DFT results

Task: estimate the LAK on r2SCAN geometries result for an O atom (bonded to 2 In and 1 Ga; 3.35 Å from the defect) at an O vacancy (charge 0; the missing O was bonded to 3 In; nearest metals In at 1.9 Å, In at 2.1 Å, In at 2.4 Å, Ga at 3.3 Å and Ga at 3.6 Å) in low-density amorphous InGaZnO<sub>4</sub> (4.75 g/cm³) (remark: such values missed their lab check; a learned potential made the glass).
Answer: ¹⁷O quadrupolar coupling constant C_Q 4.89 MHz